{"formula": "Si", "case": "substitutional Sr atom, q = +1, S = 1/2, Sr relaxed off-site, no electron-phonon scattering, defect density 1e20 cm⁻³", "xc": "PBEsol (partly with r2SCAN force constants) + T-matrix and Boltzmann transport", "remark": "the same calculation in r2SCAN missed its lab check on dopants that give free carriers; leaves out scattering by the defect's spin or reorientation; rough, as its spin state depends on the k-points; rough, as an atom is too loosely held to be harmonic; rough, as it relaxed to another structure than r2SCAN's; that move may be an artifact of one k-point; sensitive to a small gap between the defect's levels", "lattice thermal conductivity (LTC) at T = 200 K [W/(m K)]": 33.6, "lattice thermal conductivity (LTC) at T = 400 K [W/(m K)]": 23.7, "lattice thermal conductivity (LTC) at T = 600 K [W/(m K)]": 18.8}